one Mg atom on defect-free freestanding single-layer 1T-HfS2, at the highest point of the minimum-energy path through the sheet by r2SCAN+rVV10 (remark: the spin state depends on the k-mesh) -> Hirshfeld moment of Mg 0.02 μB, net spin moment 2 μB